crystal & space group & method & m$_e$* [m_0] \\
\hline
BiSnBS4 & P21 & r2SCAN+rVV10 & 0.55 \\
Li4HfGeO6 & C2 & r²SCAN & 0.70 \\
TlCd$_2$F$_5$ & Cmcm, no. 63 & r²SCAN & 0.80 \\
Ba$_6$TeSe$_3$S$_2$ & C2/m, no. 12 & r2SCAN+rVV10 & 0.42 \\
Co2V2O7 & C2/m & r2SCAN+U & 3.90 \\
GaSbO$_3$ & R$\bar{3}$, no. 148 & r2SCAN+rVV10 & 1.20 \\
Y$_2$In$_3$PuTe$_6$ & C2/m, no. 12 & r2SCAN+rVV10 & 11.00 \\
Na$_2$FeSnS$_4$ & I$\bar{4}$, no. 82 & r2SCAN+rVV10 & 5.80 \\
Gd2S3-type Y$_2$O$_3$ & Pnma, no. 62 & r²SCAN & 0.69 \\
TlPr(SO$_4$)$_2$ & R$\bar{3}$, no. 148 & r²SCAN & 3.00 \\
RbCaAs & P4/nmm, no. 129 & r2SCAN+rVV10 & 0.27 \\
Ag$_2$TeI$_4$ & I4/m, no. 87 & r2SCAN+rVV10 & 0.84 \\
Cs$_4$TlPu$_3$O$_{12}$ & C2/m, no. 12 & r²SCAN & 3.10 \\
NbBaF6 & C2/m & r²SCAN & 8.50 \\
SmBS$_3$ & Pna2$_1$, no. 33 & r²SCAN & 2.50 \\
LuB$_6$O$_9$(OH)$_3$ & R3c, no. 161 & r²SCAN & 0.71 \\
CrNbF$_6$ & P$\bar{1}$, no. 2 & r2SCAN+U & 8.20 \\
Ca$_{11}$GaP$_9$ & Iba2, no. 45 & r²SCAN & 1.90 \\
ZnTcF$_6$ & R$\bar{3}$, no. 148 & r²SCAN & 6.60 \\
CePdCl$_6$ & P$\bar{1}$, no. 2 & r2SCAN+rVV10 & 6.70 \\
BaCaTe$_2$ & R3m, no. 160 & r2SCAN+rVV10 & 0.55 \\
Rb$_2$Zn$_2$Te$_2$S & C2/m, no. 12 & r2SCAN+rVV10 & 0.36 \\
Na$_3$(CO$_3$)F & R$\bar{3}$c, no. 167 & r²SCAN & 0.60 \\
Sr$_4$SbBr$_5$ & Immm, no. 71 & r2SCAN+rVV10 & 0.43 \\